1. Mg2Pt9Ag (P4/mmm), Cu_Mg, 1/4 substitution: r²SCAN density of states within about 0.4 eV of the Fermi level 0.759 states/eV per atom
2. CoPt2Al4 (R-3m), Al_i^{×}, 28-atom cell, μi = μi(pure element): HSE06 (remark: doubtful: it includes the strain energy of another functional's geometry) formation energy -0.32 eV